At the DFT-r2SCAN level, orthorhombic Na2Li2B2O5 (space group Cmcm) shows an energy above the hull (EAH) of 0.0 meV per atom, a cohesive energy of 5.29 eV per atom and a density of 2.46 g/cm³.

At the r2SCAN+rVV10 level, hexagonal CdSe (space group P63/m) (at a temperature of 300 K) shows a 100 × F_cubic/F_harmonic at classical thermal displacements of 25, a four-phonon percentage of the total scattering rate of heat-carrying phonons of 34 and a percentage contribution of tunneling to thermal conductivity of 12.

According to r2SCAN + spin-orbit coupling, hole transport in cubic Si7C (space group P-43m) (remark: The undoped crystal's own electrons and holes change the coefficient by 10 μV/K or more up to 10²⁰ per cm³ at 300 K, up to 10²⁰ at 600 K and up to 10²⁰ at 900 K, and the second set's often at heavier doping and lower temperature too. Those values hang on the overlap, and on giving electrons and holes the same relaxation time. r2SCAN can close a real gap. HSE06 gives these bands a gap of 0.20 eV) has a S at carrier concentration 1e+18 cm⁻³ and T = 600 K of 51 μV/K, a S at carrier concentration 1e+19 cm⁻³ and T = 600 K of 57 μV/K, a S at carrier concentration 1e+20 cm⁻³ and T = 600 K of 96 μV/K and a S at carrier concentration 1e+21 cm⁻³ and T = 600 K of 77 μV/K.

According to DFT-r2SCAN, monoclinic AgScP2O7 (space group C2) (at a temperature of 300 K) has a lattice thermal conductivity κL of an individual 100 nm crystallite along the a axis of 2.4 W/m·K, a lattice thermal conductivity along the b axis within a single 100 nm grain of 1.7 W/m·K and a κL along c in a single 100 nm grain of 2.8 W/m·K.